DFT results

AlN (001) surface (space group Fm-3m), 10.1 Å film by PBE+D4 (remark: doubtful: it includes the strain energy of another functional's geometry) -> E_surf 2.0 J/m^2
FeMnTe2 (10-10) surface (space group P-3m1), 3.5 Å film by MACE-MPA-0 (machine-learned potential) -> E_surf 0.4 J/m^2
Sc3InN4 (space group C2/m), (010) surface, 8.1 Å film by GGA-PBE -> E_surf 2.3 J/m^2
Co (111) surface (space group Fm-3m), 8.1 Å film by SevenNet-l3i5 (machine-learned potential) -> E_surf 1.9 J/m^2; vs experiment: Co (Fm-3m): mean surface energy = 2.282 J/m² (high temperature, near melting point)
AlGaN2 (100) surface (space group Pmn21), 4.8 Å film by PET-OMat-S (machine-learned potential) -> E_surf 2.0 J/m^2
Al6Co (100) surface (space group I4/mmm), 7.0 Å film by optB88-vdW (remark: doubtful: it includes the strain energy of another functional's geometry) -> E_surf 1.5 J/m^2
InAlO3 (10-10) surface (space group P63/mmc), 5.7 Å film by r²SCAN -> E_surf 1.0 J/m^2
rock salt NiO (001) surface, 6.1 Å film by GGA-PBE (remark: doubtful: it includes the strain energy of another functional's geometry) -> E_surf 0.3 J/m^2